With r2SCAN+rVV10, we obtain for cubic CdSe(110) on a hexagonal BN(0001) substrate an ideal work of separation of 0.222 J/m², a minimum interfacial distance of 3.40 Å and a dipole-induced potential shift at the interface of 0.225 eV.
With DFT (r2SCAN), we obtain for T2-Ta5SiB2 [No. 140] (species: O2) a negative of the reaction energy for O2 uptake of 8.31 eV per molecule and an O2 uptake by weight in the first reaction step of 5.6 %.